Simulation summary

ωB97M-V//r²SCAN+rVV10 run on bulk solid SnF₄ (I4/mmm), etch reaction SnF4(s) + 3 CH3COOH(g) → SnF(CH3COO)3(g) + 3 HF(g) (remark: only r2SCAN+rVV10 has a lab check's verdict) finished: total reaction energy per atom removed = 1.27 eV
transition-state theory on PBEsol run on a single Al adatom at a B step (with a triangular microfacet) of Pd(111) (remark: the same calculation in r2SCAN+rVV10 missed its lab check on barriers; the adatom is metastable, as it's lower once it enters or rearranges the surface; the program warned about an electronic state; the prefactor is assumed, and may be tenfold off; only a scale, as the barrier is under 3 kT) finished: interlayer mass-transport rate per path, exchange mechanism, downward, at 250 °C = 3.3e+11 s⁻¹, interlayer mass-transport rate per path, exchange mechanism, downward, at 400 °C = 5.8e+11 s⁻¹
harmonic transition-state theory on optB88-vdW//rev-vdW-DF2 run on CH₃CH₂OH* → CH₃CHOH* + H* on Ru(0001) already carrying 9.8 × 10¹⁴ O adatoms/cm², 1.02 nm² cell (remark: the same calculation in rev-vdW-DF2 missed its lab check on clean surfaces' barriers; the barrier may be too high, as the path starts above the reactants' lowest state; any barrier to entering the layer is left out) finished: log10 of the reactive uptake coefficient at 300 °C, excluding site blocking by the layer = -3.6
DD-PBE0 on HSE06 geometries run on β-gallium oxide (C2/m, monoclinic), Au substituting for Ga, charge -1, spin 1/2, on the Ga site with 6 O at a mean 2.00 Å, about C1 symmetry, nucleus: Ga with 4 O at 1.80 to 1.86 Å, 3.37 Å from the atom with the most spin finished: ⁶⁹Ga quadrupole coupling constant = 20.6 MHz, spin-up minus spin-down electron count in the atom's Voronoi cell = 0.004 electrons
r²SCAN+rVV10 run on Ge(111), with one H on each top Ge atom, etch step (*Ge)SiHF2 + HF(g) + H2O(g) → *GeH + H2O(g) + SiHF3(g) (HF breaking the last Si-Ge back bond, with H2O as the proton's relay), 1.25 nm² cell (remark: not checked against measurements; other bonds change too) finished: E_rxn (non-interacting products minus non-interacting reactants) = -1.30 eV, E(adsorbed products) − E(separated reactants) = -1.68 eV, product desorption energy (total for both gas molecules) = 0.38 eV
RPBE//rev-vdW-DF2 run on the reaction Mo(CH3C(O)CHC(CH2)O)(acac)* → Mo(acac)* + CH3C(O)CHC(CH2)O* on Mo(111), acac: acetylacetonate (remark: this method puts whole depositions too far uphill) finished: surface reaction energy ΔE, each adsorbate in its own cell = -0.28 eV
optB88-vdW//rev-vdW-DF2 run on the reaction SiHCl3* → SiCl3* + H* on Si-terminated tetragonal WSi2(112) precovered with 14.5 Si per nm², 1.24 nm² cell (remark: the same calculation in rev-vdW-DF2 missed its lab check on clean surfaces' barriers; an adsorbed state may be short-lived; the search may have missed a lower arrangement of the layer) finished: activation energy from the adsorbed reactant = 0.46 eV
r²SCAN on HSE06 geometries run on h-boron nitride (P6₃/mmc, hexagonal), C substituting for B neighboring a B vacancy defect, at the measured lattice, charge 0, spin 1, about Cs symmetry, nucleus: N with 2 B at 1.39 to 1.41 Å, 2.73 Å from the atom with the most spin (remark: not fully relaxed) finished: e²Qq/h (¹⁴N) = 3.24 MHz, spin-up minus spin-down electron count in the atom's Voronoi cell = 0.730 electrons
rev-vdW-DF2 run on reaction 1/4 [CuCl]4(g) + 1/2 HCOOH(g) → Cu(s) + 1/2 CO2(g) + HCl(g) (remark: this method missed its lab check, putting depositions too far uphill) finished: ΔE_rxn (electronic) = -0.13 eV, reaction free energy at 200 °C with each gas at 1 bar = -0.59 eV, reaction free energy at 300 °C with each gas at 1 bar = -0.67 eV, reaction free energy at 400 °C with each gas at 1 bar = -0.75 eV
rev-vdW-DF2 run on Zn(C₂H₅)₂ adsorbed on Ir(111) already carrying 6.8 Cl adatoms per square nanometre, 1.03 nm² cell (remark: an adsorbed state may be short-lived; it may split as it lands) finished: nearest surface Ir distance from adsorbate Zn = 2.57 Å, d_max(Zn-C) within the adsorbate = 2.08 Å, C–C bond distance in the adsorbate = 1.51 Å
RPBE//r²SCAN+rVV10 run on a-Si₂N₂O with coverages of 1.7 nm⁻² for NH₂, 3.4 nm⁻² for OH and 3.4 nm⁻² for NH, etch step (*N)(*O)2Si(NH2) + HF(g) + NH3(g) → (*N)(*O)2SiF + NH3(g) + NH3(g) (HF replacing NH2, with NH3 as the proton's relay), at the Si that starts bonded to O at 1.63, O at 1.64, N at 1.71 and N at 1.72 Å, whose 1.71 Å bond breaks, 1.18 nm² cell (remark: r2SCAN+rVV10 missed its lab check on barriers; a higher saddle may lie on the way; its edge-sharing tetrahedra may be unusually reactive; one patch of a glass that a learned potential made; one site of one small amorphous model; the saddle covers only a later part of the step; the saddle may be that of another motion; the surface is metastable, as it has a lower form) finished: ΔE‡ measured from the separated reactants = -0.41 eV, ΔE_overall (maximum of later-state minus earlier-state energy, incl. desorption) = 0.53 eV
r²SCAN+rVV10 run on a-InGaZnO₄ with 6.9 surface OH sites per nm², band of the symmetric Al-C stretch of CH3 bonded to Al (mixed with the rock of CH3 bonded to Al; one mode per cell) at the reacting site after the step O-H* + AlMe3 → O-AlMe2* + CH4, 1.2 nm² cell (remark: one small patch, and a learned potential made the glass; the product may have lower forms) finished: ⟨d⟩ of the stretching bonds = 1.966 Å, Cartesian harmonic force constant k coupling the two atoms along their bond = 11.6 eV/Å², weight of the assigned motion in the band = 42 %
HSE06 run on Si vacancy (V_Si) near the SiO₂/4H-SiC(112̄0) interface, 6.8 Å into the 4H-SiC from interface 1, at a site bonded to 4 C, Fermi level at the VBM of 4H-SiC, against Si (remark: one site in one model; the defect moves or rebonds away from this site; not checked against measurements) finished: formation energy of the +2 charge state = 3.99 eV, formation energy of the +1 charge state = 5.20 eV, formation energy of the 0 charge state = 7.32 eV
r²SCAN run on substitutional C on an O site near the amorphous HfO₂/amorphous InGaZnO₄ interface, 6.7 Å into the amorphous InGaZnO4 from interface 1 (remark: one site in one model; shallow levels aren't counted; includes a wider rearrangement of the stack) finished: equilibrium charge state over the entire bandgap of amorphous InGaZnO₄ = 6 e
r²SCAN molecular dynamics run on bare Si₀.₅Ge₀.₅(100)-p(2×2) with asymmetric dimers, one impact of a neutral 50 eV Ar atom, incident along the normal, on a line that passes 0.80 Å from Ge at the top and 1.81 Å from Ge 1.5 Å below the top, slab at 0 K, depths below the host's highest atom, negative above it (remark: one trajectory, not a mean) finished: slab kinetic energy at 0.8 fs = 0.00 eV, slab kinetic energy at 5 fs = 0.00 eV, slab kinetic energy at 9.2 fs = 0.00 eV, slab kinetic energy at 13.5 fs = 0.05 eV, slab kinetic energy at 18 fs = 1.47 eV, slab kinetic energy at 20.2 fs = 5.96 eV
HSE06 ΔSCF on r²SCAN geometries run on a-GaZnO (Ga:Zn = 1:2), Zn atom (neighbours O at 1.88 and 1.98 Å; H at 1.53 Å; nearest metal Zn at 3.15 Å; 1.53 Å from the defect) at an O vacancy with one H 2.4 Å away (charge -1; as H on metal; the missing O was bonded to 1 Ga and 3 Zn; the metals nearest to the vacant site are Zn at 1.6 Å, Ga at 1.8 Å, Zn at 2.0 Å, Zn at 2.5 Å and Zn at 3.5 Å) (remark: not checked against measurements; a learned potential made the glass; metals trap two of the electrons, and in HSE06 such forms are almost never as stable as charge +1; without the cell's charged background, about 0.2 eV higher per unit of positive charge) finished: ΔBE(Zn 2p) relative to the Zn mean in the defect-free film = 0.10 eV
rev-vdW-DF2//r²SCAN+rVV10 run on initially bare rutile GeO2(110), after replacing 2.8 O per nm² by S, reaction O(surface) + H2S(g) → S(surface) + H2O(g), 1.07 nm² cell (remark: not checked against measurements; sensitive to the slab's thickness) finished: coverage-averaged reaction energy, 0 → this coverage = 0.09 eV, mean reaction energy between 1.9 nm⁻² and this coverage = 0.24 eV
LDA run on HfO₂ (polar orthorhombic Pca2₁) doped with Sc on 6.25% of the cation sublattice and charge-balanced by vacancies on 1.56% of O sites, (111) film at -3% biaxial strain, one quasi-random Hf30Sc2O63 cell, uniform polarization reversal through the tetragonal structure (remark: not checked against measurements) finished: polarization switching barrier = 35.5 meV per formula unit, energy difference between the reversed and initial states at fixed dopant positions = 0.2 meV per formula unit, Psp (half the switching charge along c) = 56.7 μC/cm2
transition-state theory with Eckart tunneling on r²SCAN-D4//ωB97X-D3(BJ) run on gas-phase ligand-exchange reaction Ta(C₂H₅)(CH₃)₃Cl + Zn(C₂H₅)₂ → Ta(C₂H₅)₂(CH₃)₃ + Zn(C₂H₅)Cl (remark: not checked against measurements) finished: log₁₀ of the second-order rate constant (cm³ molecule⁻¹ s⁻¹) in the infinite-pressure limit at 100 °C = -23.3, log₁₀ of the second-order rate constant (cm³ molecule⁻¹ s⁻¹) in the infinite-pressure limit at 200 °C = -22.3, log₁₀ of the second-order rate constant (cm³ molecule⁻¹ s⁻¹) in the infinite-pressure limit at 300 °C = -21.6, log₁₀ of the second-order rate constant (cm³ molecule⁻¹ s⁻¹) in the infinite-pressure limit at 400 °C = -21.0
r²SCAN run on Cl substituting for Sc at the coincidence interface of Al₃Sc(111) with N-terminated wurtzite AlN(0001̄), one solute atom per 1.16 nm², matched at 4:13 surface cells, rotated by 13.9°, AlN strained by 3.2% and 3.2% (remark: not checked against measurements; an idealized interface, with no sites tried inside the AlN; a lower, rearranged form isn't counted; the conductor would break within itself first; the fracture surfaces are metastable) finished: ΔEFS of a substitutional solute, bulk Al₃Sc site to Al₃Sc fracture surface (negative if bound) = -4.38 eV
r²SCAN+rVV10 run on α-AlF₃(011̄2), six-coordinated site, reaction Al(acnac)3* → Al vacancy + Al(acnac)3(g) (acnac = 4-iminopent-2-en-2-olate) at a top Al atom (originally bonded to 6 F), 1.92 nm² cell (remark: not checked against measurements; a state may be metastable; crowded by its periodic images) finished: energy required for desorption of the etch product = 4.31 eV
harmonic transition-state theory on rev-vdW-DF2 run on dissociation of adsorbed SiHCl₃ into adsorbed SiCl₃ and H on Co/Si-terminated CoSi(100) with 20.5 preadsorbed Co atoms per nm², 1.17 nm² cell (remark: this method missed its lab check on clean surfaces' barriers; it may split as it lands; the path may rise further; only an estimate, as no saddle converged; may be too fast, as any rise to the separated fragments isn't counted; further bonds break past the saddle) finished: log10(kf/s⁻¹) at 200 °C = 8.2, log10(kf/s⁻¹) at 300 °C = 8.9, log10(kf/s⁻¹) at 400 °C = 9.3
harmonic transition-state theory on r²SCAN+rVV10//rev-vdW-DF2 run on SiHCH₃(a) → SiCH₃(a) + H(a) on the Si-terminated (110) face of Mo₅Si₃ (remark: the same calculation in rev-vdW-DF2 missed its lab check on barriers) finished: log10(kf/s⁻¹) at 200 °C = 10.5, log10(kf/s⁻¹) at 300 °C = 10.9, log10(kf/s⁻¹) at 400 °C = 11.2, log₁₀(k_−1/s⁻¹), reverse step, per site with θ = 1 for each reacting adsorbate, T = 300 °C = 7.6
PBE0-D3(BJ)//ωB97X-D3(BJ) run on homogeneous gas-phase silylation step RuF₅ + SiHCl₃ → Ru(SiCl₃)F₄ + HF (remark: not checked against measurements; a far lower saddle may exist) finished: ΔH_act at 298 K (quartet PES, separated reactants as zero) = 57.2 kJ/mol
PBEsol + non-self-consistent spin-orbit coupling on rescaled r²SCAN geometries run on MoP (P-6m2), free-standing 1.13 nm thick (11-20) film, 7 atomic layers, with 5.6 Cl atoms/nm² adsorbed in an ordered layer on the top face (remark: functionals differ widely on its moments; run without spin, though it may be magnetic) finished: DOS at EF per conductor atom = 0.840 states/(eV atom)
HSE06 + transition-state theory with r²SCAN prefactors run on interstitial hydrogen in amorphous indium tungsten zinc oxide (In:W:Zn = 3:1:2), 155-atom sample no. 5 (remark: a learned potential made the glass; the activation energy is too high, to judge by measurements on In-Ga-Zn oxides) finished: diffusion activation energy of the defect (charge state +1, 100–400 °C) = 1.15 eV, log10 D0 (cm²/s), q = +1, 100–400 °C = -2.0
ωB97M-V/SMD//B3LYP-D4 run on third saddle point along the reaction path for Sc–O bond rupture by H₃PO₄ in water-solvated Sc(OH)F(H₂O)-OSc(OH)₂(H₂O) (cluster model for Sc₂O₃), 3 further explicit waters, etchant at 1 mol/L, a path on which the metal first binds the new group; at this point: Sc-O breaks finished: Sc(central)–O(leaving) Wiberg index = 0.12, partial charge on the leaving oxygen from intrinsic atomic orbital analysis = -0.84 e
r²SCAN run on Pd2Si (P-62m), He trapped at a vacancy of Pd, the lowest of the inequivalent Pd sites, He next to 5 Si and 12 Pd, including the vacancy's formation, He taken from He gas, removed Pd referred to the pure element (remark: not checked against measurements) finished: dissolution energy neglecting zero-point vibrations = 2.43 eV, ZPE-corrected solution energy = 2.51 eV
TASK run on an O vacancy near the interface of amorphous La2O3 on amorphous SiO2, 3.1 Å into the amorphous La2O3 from interface 1 (remark: one site in one model; shallow levels aren't counted; a lower structure may be missing) finished: equilibrium charge state for EF = E_VBM of a-La₂O₃ = 2 e, thermodynamically stable charge state for EF at the a-La₂O₃ CBM = -2 e
HISS run on alpha-Al2O3 (R-3c), C on O's site next to interstitial H, net spin 1 μB at charge +2 and 0 μB at charge +1, in a metastable form at charge +2 (remark: one charge is never the lowest (negative U); such values missed their lab check) finished: E(q = +2, Req of q = +1) − E(q = +2, Req of q = +2) = 1.86 eV, SHR in charge state +2, from the geometry of charge state +1 = 27, energy of the effective phonon mode at charge +2, 1D configuration coordinate for the +2/+1 transition = 64 meV, E(q = +1, Req of q = +2) − E(q = +1, Req of q = +1) = 2.14 eV, SHR in charge state +1, from the geometry of charge state +2 = 29, energy of the effective phonon mode at charge +1, 1D configuration coordinate for the +2/+1 transition = 69 meV
HSE06 run on monoclinic ZrO2 (P21/c), Os on Zr's site, charge +2, spin 1, about C1 symmetry, nucleus: O with 1 Os at 2.02 Å and 3 Zr at 2.24 to 2.39 Å, 2.02 Å from the atom with the most spin finished: ¹⁷O Fermi contact term = -4.49 MHz, uniaxial hyperfine constant b of the oxygen-17 nucleus (A∥ = a + 2b) = -4.84 MHz, ¹⁷O quadrupole coupling constant = -5.68 MHz, quadrupole asymmetry parameter = 0.35, spin-up minus spin-down electron count in the atom's Voronoi cell = 0.087 electrons, l = 0 projected spin population in the atom's PAW sphere = 0.001 electrons
a mean-field microkinetic model on optB88-vdW//rev-vdW-DF2 (worse than guessing on published processes) run on thermal atomic layer deposition of Ti₅Si₃ from Ti(CH₃)Cl₃ followed by SiH₄ on the mixed Si/Ti-terminated Ti₅Si₃(0001) surface, doses: 10 Pa for 2 s then 100 Pa for 10 s, with 5 s purges (remark: this model missed its lab check; growth from the precursor alone may be false; the model has no sink for the precursor's carbon, so any that stays limits growth; saturation is unsure, as dense layers rebuild the surface; no growth of Ti5Si3, with solid TiC favoured; that may be false, as this functional puts deposition too far uphill) finished: net GPC (Si, 100 °C) = 0.00 atoms/nm², net GPC (Ti, 100 °C) = 0.00 atoms/nm²